DFT results

crystal, symmetry, functional, remark, formation energy referenced to the C2/m phases of Zr₂PtGe₂ and Ta₂PtGe₂ [meV/atom]
Ge₄Pt₂TaZr₃, "Cm, #8", HSE, doubtful: the cell and its end members may not have kept one structure, 22.88
Ge₄Pt₂Ta₃Zr, "Cm, #8", GGA-PBEsol, doubtful: the cell and its end members may not have kept one structure, 11.57